diamond-cubic Ge (space group Fd-3m), N on Ge's site, at the measured lattice, charge -1, C3v symmetry / r²SCAN (remark: may depend on the cell's size and k-points) / average distance between the defect N atom and 3 neighboring Ge atoms: 1.948 Å / net integrated spin magnetization: 0 Bohr magnetons